When HfIrGe(100) surface in Pnma (thickness t = 9.7 Å) is calculated with r²SCAN, the density of states within about 0.2 eV of the Fermi energy is 0.340 states/eV per atom.
When MnPt3(0001) surface in P63/mmc (thickness t = 11.2 Å) is calculated with GAM, the density of states within about 0.2 eV of the Fermi energy is 0.960 states/eV per atom and the max. atomic spin moment ms is 4.187 μB.
When WIrRh(010) surface in P21/m (thickness t = 8.7 Å) is calculated with HISS, the density of states within about 0.2 eV of the Fermi energy is 0.612 states/eV per atom.
When the (10-11) surface of Mg4YCu2 in R-3m (4.1 Å film) is calculated with LDA, the density of states within about 0.2 eV of the Fermi energy is 0.689 states/eV per atom.
We ran BEEF-vdW on HfFeGe(001) surface in I4/mmm (thickness t = 13.1 Å) and found that its density of states within about 0.2 eV of the Fermi energy is 0.828 states/eV per atom, its spin polarization near EF is -3.63 % and its max. atomic spin moment ms is 2.049 μB.
When Sc2Cu2In(101) surface in P4/mbm (thickness t = 12.3 Å) is calculated with AM05, the density of states within about 0.2 eV of the Fermi energy is 0.827 states/eV per atom.
We ran r²SCAN on YFe2Ge2 in I4/mmm and found that its density of states within about 0.2 eV of the Fermi energy is 0.628 states/eV per atom, its spin polarization near EF is -35.03 % and its max. atomic spin moment ms is 2.384 μB.
We ran BEEF-vdW on SrAgIn2Sn(100) surface in I4mm (thickness t = 9.2 Å) (remark: doubtful) and found that its density of states within about 0.2 eV of the Fermi energy is 0.548 states/eV per atom.
We ran r²SCAN on MgLa2Y(100) surface in C2/m (thickness t = 5.2 Å) and found that its density of states within about 0.2 eV of the Fermi energy is 1.500 states/eV per atom.
We ran HSE on Pt2Te(0001) surface in P63/mmc (thickness t = 13.0 Å) and found that its density of states within about 0.2 eV of the Fermi energy is 0.255 states/eV per atom.
When a (110) surface slab of SrCaPtAu (approximately 8 Å thick, with Ag on the outermost Au sites) is calculated with LDA, the density of states within about 0.2 eV of the Fermi energy is 0.414 states/eV per atom.
When a (110) film of SrSc4Zn5 (about 7 Å thick (on the ordered crystal's own axes), with Ca for the outermost Sr) is calculated with r²SCAN, the density of states within about 0.2 eV of the Fermi energy is 0.824 states/eV per atom.
We ran HSE03 on ordered HfTa0.5Nb0.5Ge(100) surface in Immm (thickness t = 3.8 Å) and found that its density of states within about 0.2 eV of the Fermi energy is 1.215 states/eV per atom.
We ran GGA-PBEsol on Sc2Cu2Sn in Cmmm and found that its density of states within about 0.2 eV of the Fermi energy is 0.766 states/eV per atom.
When the (10-10) surface of Ba2TiMnSe6 in P-3m1 (6.0 Å film) is calculated with HSE (remark: not the ground state), the density of states within about 0.2 eV of the Fermi energy is 0.179 states/eV per atom, the spin polarization near EF is 94.71 % and the max. atomic spin moment ms is 3.622 μB.
When a (110) film of MnPtCuAl (about 11 Å thick, with Cd for the outermost Al) is calculated with r²SCAN, the density of states within about 0.2 eV of the Fermi energy is 0.397 states/eV per atom, the spin polarization near EF is -18.51 % and the max. atomic spin moment ms is 4.220 μB.